According to DFT-LDA, a bilayer of SnSSe (Se-Sn-S from the bottom) on SnSe2 sliding from AbC AcB to AbC BaC stacking (sites lettered from the bottom, anions in capitals, strained to a common lattice) (remark: not checked against measurements) has a peak interlayer shear stress (out of AbC AcB stacking) of 615 MPa.
According to r²SCAN+rVV10, a parallel bilayer of H-WTe2 on HfS2 sliding from AbC AbA to AbC BcB stacking (sites lettered from the bottom, anions in capitals, strained to a common lattice) (remark: not checked against measurements; rough, as the gap is nearly or fully closed) has a peak interlayer shear stress (out of AbC AbA stacking) of 361 MPa.